CaAcPS (space group R3m); r²SCAN+rVV10; basal-plane hole effective mass: 1.0 mₑ; c-axis hole effective mass: 1.2 mₑ
monoclinic europium orthoniobate; r²SCAN; number of electrons in occupied 5d states per Eu atom: 1.1; europium 5d band centre (filled states only, valence band top at zero): -3.20 eV; number of electrons in occupied 4f states per Eu atom: 6.2; europium 4f band centre (filled states only, valence band top at zero): -0.92 eV; number of electrons in occupied 4d states per Nb atom: 2.6; niobium 4d band centre (filled states only, valence band top at zero): -3.70 eV
Ce8MnS17 (space group C2/m); r²SCAN; electric field gradient Vzz at Mn: 0.87 ×10²¹ V/m²; Mn quadrupolar asymmetry parameter ηQ: 0.32; absolute value of the nuclear quadrupole coupling constant of manganese: 6.91 MHz; max. NQR freq. (Mn): 2.03 MHz
Sr2PdCuIn4 (space group Amm2); r²SCAN; bulk modulus K: 48 GPa